Computed values

When a slab model of the (111) surface of Y2Ni6B (thickness: approx. 9 Å, indexing: ordered cell) is calculated with SCAN+rVV10, the density of states within about 0.2 eV of the Fermi energy is 0.473 states/eV per atom.
We ran DFT-HSE06 on the (100) surface of Cd3Zn2SeTe4 (I-4m2) (8.8 Å film) and found that its calculated minimum direct energy gap is 2.102 eV.
When a (11-20)-oriented surface of WAlN2 (P3m1) (thickness t = 6.0 Å) is calculated with MS-PBEl (remark: doubtful: it includes the strain energy of another functional's geometry), the surface energy is 1.6 J m-2.
When MgZr4Rh5 (P4/mmm) is calculated with DFT-PBEsol, the lowest zone-center optical phonon frequency (negative if imaginary) is 47.23 1/cm.
We ran r2SCAN+rVV10 on S substituting for Se (site 5 of 5) in NbW3Se5Te3 (P1) (1 in 10) and found that its unit-cell parameter a is 3.419 Å, its b is 5.926 Å, its lattice parameter c is 13.87 Å, its doped-site bond distance d_avg, averaged over the 3 nearest neighbours is 2.434 Å and its change in average atomic volume is -0.658 %.
We ran DFT-r2SCAN on Cl substituting for F in LiBiF4 (I41/a) (1 in 16) and found that its substitution energy E_sub is 2.5 eV.
We ran DFT-PBEsol on a neutral N_{i} center in VNi2Al3 (P4/mmm) (vs. pure elements, 24 atoms/cell) (remark: doubtful: two programs disagree under PBEsol) and found that its defect formation enthalpy ΔHf is -2.0 eV.
When a neutral V_{Fe} center in HfFe4Ge2 (P4_2/mnm) (supercell size: 28 atoms) is calculated with DFT-PBEsol (remark: doubtful), the density of states within about 0.4 eV of the Fermi energy is 0.863 states/eV per atom, the spin polarisation near the Fermi level is -1.30 %, the net spin magnetization integrated over the cell is 11.78 μ_B and the highest spin magnetic moment among all atomic sites is 2.013 μ_B.
When a Br_{Se} center (next to 1 La, 3 Na and 2 Y) in Na2LaYSe4 (P2/m) (on 1 of 16 sublattice sites) is calculated with DFT (LDA) (remark: doubtful), the net spin magnetization integrated over the cell is 0.000 μ_B and the highest spin magnetic moment among all atomic sites is 0.000 μ_B.
We ran HSE12 on CuInTeS (Cc) (remark: doubtful: it includes the strain energy of another functional's geometry) and found that its energy relative to the composition-weighted average of CuInS2 and CuInTe2 in their I-42d forms is 27.70 meV/atom.
We ran r2SCAN+D3(BJ) on Hf2TiSnTe2S6 (Pm) and found that its crystal density is 5.491 g/cm3, its average nearest-neighbor distance ⟨dNN⟩ is 2.549 Å, its unit-cell parameter a is 8.900 Å, its b is 3.627 Å, its lattice parameter c is 9.101 Å and its cell angle beta (conventional cell) is 91.59 °.
When a (010)-oriented surface of SrMg5Pd2 (Immm) (thickness t = 4.1 Å) is calculated with DFT-r2SCAN (remark: doubtful), the density of states within about 0.2 eV of the Fermi energy is 0.494 states/eV per atom.
We ran BEEF-vdW on Sn substituting for Sb (site 3 of 3) in Sr2Pd3CuSb4 (P-4m2) (1 in 16) and found that its density of states within about 0.4 eV of the Fermi energy is 0.404 states/eV per atom.
We ran DFT-HSE06 on chalcopyrite cadmium germanium diphosphide and found that its calculated largest gap near EF is 1.701 eV and its calculated highest occupied to lowest unoccupied eigenvalue gap is 1.701 eV. Measurements on it find a band gap of 1.8 eV (chalcopyrite, 298 K).
When AuSn4Sb (C2/c) is calculated with DFT-PBEsol, the minimum interatomic distance is 2.740 Å.
When Sr3Cd2P4 (C2/m) is calculated with r2SCAN+D3(BJ)-ATM, the formation enthalpy is -1.0 eV per atom.
When the (100) surface of Ti2RuCoSi2 (Pmn21) (7.6 Å film) is calculated with DFT-HSE06, the work function φ is 4.4 eV.
We ran DFT-PBEsol on a (0001)-oriented surface of hcp calcium metal (P6_3/mmc) (thickness t = 19.2 Å) and found that its surface energy is 0.5 J m-2.
We ran r2SCAN+D3(BJ) on a (10-10)-oriented surface of Pd5Zn (P-62m) (thickness t = 8.2 Å) and found that its density of states within about 0.2 eV of the Fermi energy is 1.533 states/eV per atom.
We ran DFT-PBEsol on a neutral Al-on-P antisite (next to 4 Al) in GaAl5N4P2 (P3m1) (36-atom cell, from the pure elements) and found that its defect formation enthalpy ΔHf is 2.0 eV.
We ran DFT-PBEsol on a (110)-oriented surface of barium chromate(VI) (BaCrO4) (I4_1/amd) (thickness t = 11.1 Å) and found that its surface energy is 0.3 J m-2.
We ran DFT (LDA) on a (100)-oriented surface of disilicon carbide (Si2C) (I-4m2) (thickness t = 4.9 Å) (remark: doubtful: it includes the strain energy of another functional's geometry) and found that its surface energy is 2.0 J m-2.
When Ta5Mo4Fe (P4/mmm) is calculated with r2SCAN+rVV10, the density of states within about 0.4 eV of the Fermi energy is 0.663 states/eV per atom, the spin polarisation near the Fermi level is 6.30 % and the highest spin magnetic moment among all atomic sites is 1.734 μ_B.
When a Ga_{W} center in monoclinic zinc tungsten oxide (dopant: Ga, 12.5%) is calculated with r2SCAN+D3(BJ)-ATM, the net spin magnetization integrated over the cell is 3 μ_B and the highest spin magnetic moment among all atomic sites is 0.809 μ_B.